Simulation summary

Task: estimate the rev-vdW-DF2 result for atomic H adsorbed on Ir(111) precovered with 6.2 CN per nm² (1.61 nm² cell) (remark: this method missed its lab check on clean surfaces; the search may have missed a lower arrangement of the layer; the clean surface's cell may differ in width).
Answer: adsorption energy relative to that on the clean surface (positive = destabilized) 0.26 eV

Task: estimate the PBEsol result for Nd-doped wurtzite GaN with Nd on 33.3% of cation sites (stress-free, one quasi-random Ga32Nd16N48 cell, single domain) (remark: not checked against measurements).
Answer: elastic stiffness constant C11 192 GPa, elastic stiffness constant C12 106 GPa, elastic stiffness constant C13 107 GPa, elastic stiffness constant C33 210 GPa and elastic stiffness constant C44 45 GPa